DFT results

crystal & symmetry & functional & smallest vertical gap relative to the band gap E$_g$, both from DD-r2SCANH [eV] \\
\hline
monoclinic Ga$_2$S$_3$ & - & DD-r2SCANH with spin-orbit coupling & 0.00 \\
GaAlF6 & R-3 & DD-r2SCANH with spin-orbit coupling & 0.00 \\
delafossite CuRhO$_2$ & - & DD-r2SCANH with spin-orbit coupling & 0.64 \\
MgCr$_2$O$_7$ & No. 166 & DD-r2SCANH & 0.04 \\
Tl2CuVSe4 & C2 & DD-r2SCANH with spin-orbit coupling & 0.40 \\
N-Nb$_2$O$_5$ & - & DD-r2SCANH with spin-orbit coupling & 0.46 \\
MgZnTeSe & No. 160 & DD-r2SCANH with spin-orbit coupling & 0.00 \\
Ag$_3$TaS$_4$ & No. 215 & DD-r2SCANH with spin-orbit coupling & 0.57 \\